crystal & system & theory & remark & result \\
\hline
amorphous indium gallium zinc oxide with an atomic ratio of In:Ga:Zn = 10:1:1 & O atom (bonded to 4 In; 2.83 Å from the defect) at interstitial H (charge +1; as a hydroxyl; nearest metals In at 2.7 Å, In at 2.7 Å, In at 2.9 Å, Zn at 3.1 Å and In at 3.1 Å) & LAK on r2SCAN geometries & such values missed their lab check; a learned potential made the glass & C_Q (e²qQ/h) of ¹⁷O -1.51 MHz \\
amorphous In-Ga-Zn oxide (In:Ga:Zn = 1:4:1) & O atom (bonded to 3 Ga at 1.86 to 1.88 Å) (the higher in coupling of 2 such), defect-free, quenched sample 4 & LAK on r2SCAN geometries & such values missed their lab check; a learned potential made the glass & C_Q (e²qQ/h) of ¹⁷O 6.11 MHz \\
amorphous In-Zn oxide (In:Zn = 1:5) & O atom (bonded to 1 In and 4 Zn at 2.00 to 2.17 Å), defect-free, quenched sample 3 & LAK on r2SCAN geometries & such values missed their lab check; a learned potential made the glass; the sign means little, as η is near 1 & C_Q (e²qQ/h) of ¹⁷O -2.05 MHz \\
amorphous indium gallium zinc oxide with an atomic ratio of In:Ga:Zn = 1:2:1 & O atom (bonded to 1 Ga and 3 Zn at 1.89 to 2.12 Å), sample 5, generated by quenching, no defect introduced & LAK on r2SCAN geometries & such values missed their lab check; a learned potential made the glass & C_Q (e²qQ/h) of ¹⁷O -3.10 MHz \\
amorphous InZnO_x (In/Zn = 2/1) & O atom (neighbours In at 2.04 Å (which has 5 O), In at 2.15 Å (4 O), In at 2.18 Å (5 O); 3.32 Å from the defect) at an O vacancy holding one H (charge -1; as H on metal; the missing O was bonded to 3 In and 1 Zn; nearest metals In at 1.9 Å, In at 2.1 Å, In at 2.6 Å, Zn at 2.7 Å and In at 2.9 Å) & r²SCAN & such values missed their lab check; a learned potential made the glass; it may ionize in a larger cell; metals trap two of the electrons, and in HSE06 such forms are almost never as stable as charge +1 & C_Q (e²qQ/h) of ¹⁷O 4.77 MHz; EFG asymmetry parameter η 0.46 \\
amorphous indium gallium zinc oxide with an atomic ratio of In:Ga:Zn = 1:3:6 & O atom (bonded to 1 In and 2 Zn; 3.72 Å from the defect) at an O vacancy with one H 2.4 Å away (charge -1; as H on metal; the missing O was bonded to 2 In, 1 Ga and 1 Zn; the metals nearest to the vacant site are In at 1.7 Å, Ga at 1.9 Å, Zn at 2.3 Å, In at 2.6 Å and Zn at 3.4 Å) & HSE06 on r2SCAN geometries & such values missed their lab check; a learned potential made the glass; it may ionize in a larger cell; metals trap two of the electrons, and in HSE06 such forms are almost never as stable as charge +1 & C_Q (e²qQ/h) of ¹⁷O 4.65 MHz \\
amorphous GaZnO_x (Ga/Zn = 2/1) & O atom (bonded to 2 Ga and 1 Zn; 3.03 Å from the defect) at interstitial H (charge -1; as H on metal; nearest metals Ga at 1.5 Å, Zn at 2.2 Å, Ga at 2.7 Å, Ga at 3.2 Å and Zn at 3.7 Å) & r²SCAN & such values missed their lab check; a learned potential made the glass; usually not the lowest form at this charge & C_Q (e²qQ/h) of ¹⁷O 3.95 MHz; EFG asymmetry parameter η 0.54 \\
amorphous indium gallium zinc oxide with an atomic ratio of In:Ga:Zn = 2:1:1 & O atom (bonded to 1 In, 1 Ga and 1 Zn; 3.94 Å from the defect) at an O vacancy (charge +2; the missing O was bonded to 1 In and 2 Ga; nearest metals Ga at 1.7 Å, Ga at 2.2 Å, In at 2.3 Å, Zn at 3.1 Å and In at 3.3 Å) & HSE06 on r2SCAN geometries & such values missed their lab check; a learned potential made the glass; includes a lasting rearrangement of the glass & C_Q (e²qQ/h) of ¹⁷O 6.16 MHz \\
amorphous indium gallium zinc oxide with an atomic ratio of In:Ga:Zn = 5:1:6 & O atom (bonded to 1 In and 3 Zn; 3.32 Å from the defect) at an O vacancy (charge 0; the missing O was bonded to 4 Zn; nearest metals Zn at 1.6 Å, Zn at 1.6 Å, Zn at 1.7 Å, Zn at 2.1 Å and Ga at 3.5 Å) & HSE06 on r2SCAN geometries & such values missed their lab check; a learned potential made the glass & C_Q (e²qQ/h) of ¹⁷O 2.33 MHz \\
amorphous indium gallium zinc oxide with an atomic ratio of In:Ga:Zn = 4:1:1 & O atom (bonded to 3 In at 2.08 to 2.13 Å), sample 7, generated by quenching, no defect introduced & LAK on r2SCAN geometries & such values missed their lab check; a learned potential made the glass & C_Q (e²qQ/h) of ¹⁷O 5.37 MHz \\
am-Ga$_{2}$O$_{3}$ & O atom (bonded to 3 Ga; 3.68 Å from the defect) (the lower in coupling of 2 such) at an O vacancy holding two H (charge 0; as two H on metals; the missing O was bonded to 3 Ga; nearest metals Ga at 1.9 Å, Ga at 2.2 Å, Ga at 2.6 Å, Ga at 2.7 Å and Ga at 2.9 Å) & LAK on r2SCAN geometries & such values missed their lab check; a learned potential made the glass & C_Q (e²qQ/h) of ¹⁷O 5.46 MHz \\
amorphous indium gallium zinc oxide with an atomic ratio of In:Ga:Zn = 3:2:1 & O atom (bonded to 1 In and 2 Ga; 2.98 Å from the defect) at an O vacancy (charge +2; the missing O was bonded to 1 In, 1 Ga and 1 Zn; nearest metals Ga at 2.1 Å, Zn at 2.1 Å, In at 2.2 Å, Ga at 3.1 Å and Ga at 3.3 Å) & HSE06 on r2SCAN geometries & such values missed their lab check; a learned potential made the glass & C_Q (e²qQ/h) of ¹⁷O 4.63 MHz \\
amorphous GaZnO_x (Ga/Zn = 1/1) & O atom (bonded to 2 Ga and 1 Zn; 2.47 Å from the defect) at an O vacancy holding two H (charge 0; as two H on metals; the missing O was bonded to 2 Ga and 1 Zn; nearest metals Ga at 1.8 Å, Ga at 1.9 Å, Zn at 2.4 Å, Zn at 2.6 Å and Ga at 3.4 Å) & HSE06 on r2SCAN geometries & such values missed their lab check; a learned potential made the glass; includes a lasting rearrangement of the glass & C_Q (e²qQ/h) of ¹⁷O 4.41 MHz \\
amorphous InZnO_x (In/Zn = 1/2) & O atom (bonded to 2 In and 2 Zn; 2.74 Å from the defect) at an O vacancy holding two H (charge +2; as one H on metal and a hydroxyl; the missing O was bonded to 2 In and 2 Zn; nearest metals In at 2.1 Å, Zn at 2.1 Å, Zn at 2.4 Å, In at 2.8 Å and Zn at 3.0 Å) & LAK on r2SCAN geometries & such values missed their lab check; a learned potential made the glass; the sign means little, as η is near 1 & C_Q (e²qQ/h) of ¹⁷O 1.62 MHz \\
amorphous indium gallium zinc oxide with an atomic ratio of In:Ga:Zn = 2:3:1 & O atom (bonded to 2 In and 1 Ga; 3.77 Å from the defect) at an O vacancy holding two H (charge +2; as one H on metal and a hydroxyl; the missing O was bonded to 2 In and 2 Ga; nearest metals Ga at 1.9 Å, Ga at 2.4 Å, In at 2.5 Å, In at 3.0 Å and In at 3.4 Å) & HSE06 on r2SCAN geometries & such values missed their lab check; a learned potential made the glass & C_Q (e²qQ/h) of ¹⁷O 6.31 MHz \\
amorphous In-Ga oxide (In:Ga = 1:5) & O atom (bonded to 1 In and 2 Ga; 3.83 Å from the defect) at an O vacancy (charge 0; the missing O was bonded to 3 Ga; nearest metals Ga at 1.9 Å, Ga at 2.2 Å, Ga at 2.4 Å, Ga at 2.6 Å and Ga at 3.9 Å) & HSE06 on r2SCAN geometries & such values missed their lab check; a learned potential made the glass & C_Q (e²qQ/h) of ¹⁷O 5.13 MHz \\
amorphous In-Ga oxide (In:Ga = 1:1) & O atom (bonded to 1 In and 3 Ga; to 1 In and 2 Ga without the defect; 3.71 Å from the defect) at an O vacancy holding one H (charge -1; as H on metal; the missing O was bonded to 3 In and 1 Ga; nearest metals Ga at 1.9 Å, In at 2.4 Å, In at 2.6 Å, In at 2.7 Å and In at 3.1 Å) & LAK on r2SCAN geometries & such values missed their lab check; a learned potential made the glass; it may ionize in a larger cell; metals trap two of the electrons, and in HSE06 such forms are almost never as stable as charge +1; includes a lasting rearrangement of the glass & C_Q (e²qQ/h) of ¹⁷O 4.88 MHz \\
amorphous GaZnO_x (Ga/Zn = 1/2) & O atom (bonded to 2 Ga and 2 Zn; 3.86 Å from the defect) at interstitial H (charge +1; as a hydroxyl; nearest metals Zn at 2.5 Å, Ga at 2.5 Å, Zn at 2.6 Å, Zn at 2.9 Å and Zn at 3.1 Å) & r²SCAN & such values missed their lab check; a learned potential made the glass & C_Q (e²qQ/h) of ¹⁷O -3.31 MHz; EFG asymmetry parameter η 0.75 \\
amorphous InZnO_x (In/Zn = 5/1) & O atom (bonded to 3 In; 3.36 Å from the defect) at interstitial H (charge -1; as a hydroxyl; nearest metals In at 2.5 Å, In at 2.5 Å, In at 2.6 Å, In at 2.9 Å and In at 2.9 Å) & HSE06 on r2SCAN geometries & such values missed their lab check; a learned potential made the glass; the structure isn't a minimum in HSE06; it may ionize in a larger cell; metals trap two of the electrons, and in HSE06 such forms are almost never as stable as charge +1; includes a lasting rearrangement of the glass & C_Q (e²qQ/h) of ¹⁷O 5.88 MHz \\
amorphous indium gallium zinc oxide with an atomic ratio of In:Ga:Zn = 1:1:2 & O atom (bonded to 1 Ga and 2 Zn; 3.80 Å from the defect) at interstitial H (charge +1; as a hydroxyl; nearest metals In at 2.7 Å, In at 2.8 Å, Zn at 2.9 Å, Zn at 2.9 Å and Ga at 3.1 Å) & r²SCAN & such values missed their lab check; a learned potential made the glass & C_Q (e²qQ/h) of ¹⁷O 2.92 MHz; EFG asymmetry parameter η 0.46 \\
amorphous GaZnO_x (Ga/Zn = 5/1) & O atom (bonded to 2 Ga and 1 Zn; 3.31 Å from the defect) at interstitial H (charge +1; as a hydroxyl; nearest metals Ga at 2.3 Å, Ga at 2.8 Å, Ga at 2.9 Å, Zn at 2.9 Å and Ga at 3.1 Å) & HSE06 on r2SCAN geometries & such values missed their lab check; a learned potential made the glass; the sign means little, as η is near 1 & C_Q (e²qQ/h) of ¹⁷O 6.25 MHz \\
amorphous InZnO_x (In/Zn = 1/1) & O atom (bonded to 3 In and 1 Zn; 3.96 Å from the defect) at interstitial H (charge +1; as a hydroxyl; nearest metals In at 2.6 Å, In at 2.7 Å, In at 2.7 Å, In at 2.8 Å and In at 2.9 Å) & HSE06 on r2SCAN geometries & such values missed their lab check; a learned potential made the glass & C_Q (e²qQ/h) of ¹⁷O -2.60 MHz \\
amorphous InZnO_x (In/Zn = 1/3) & O atom (bonded to 2 In and 2 Zn; 3.41 Å from the defect) at an O vacancy holding one H (charge -1; as H on metal; the missing O was bonded to 1 In and 3 Zn; nearest metals Zn at 1.3 Å, In at 2.0 Å, Zn at 2.1 Å, Zn at 2.3 Å and Zn at 3.1 Å) & HSE06 on r2SCAN geometries & such values missed their lab check; a learned potential made the glass; it may ionize in a larger cell; metals trap two of the electrons, and in HSE06 such forms are almost never as stable as charge +1 & C_Q (e²qQ/h) of ¹⁷O -1.87 MHz \\
amorphous InGaO_x (In/Ga = 2/1) & O atom (bonded to 2 In and 1 Ga at 1.78 to 2.14 Å), sample 8, generated by quenching, no defect introduced & LAK on r2SCAN geometries & such values missed their lab check; a learned potential made the glass & C_Q (e²qQ/h) of ¹⁷O 4.86 MHz \\